formula & system & theory & remark & ΔEr (each adsorbed species calculated separately) [eV] \\
\hline
reaction Ru(CH2CHCHCH2)(PhEt)* → Ru(PhEt)* + CH2CHCHCH2* on Ru(0001) & PhEt: ethylbenzene & rev-vdW-DF2 & this method puts whole depositions too far uphill & -0.82 \\
MoHO2Br(ads) → MoO2Br(ads) + H(ads) on the Mo(110) surface & - & rev-vdW-DF2 & this method puts whole depositions too far uphill & -0.15 \\